BiSbSe₃ (No. 160) / PBE+D3(BJ) / mean atomic volume: 27.2 Å³ per atom
SnSi3Ge4 (Pmm2), -1.5% biaxial strain in the (001) plane / GFN1-xTB (tight binding) / strain energy per atom: 3.616 meV atom⁻¹ / average in-plane stress (σxx + σyy)/2 (tensile > 0): -1.572 GPa